Simulation summary

| compound | space group | case | method | substitution energy [eV] |
|---|---|---|---|---|
| C5Y4 | Pbam, orthorhombic | P-for-C substitution (site 1 of 3), 1 in 20 | r2SCAN+rVV10 | -1.85 |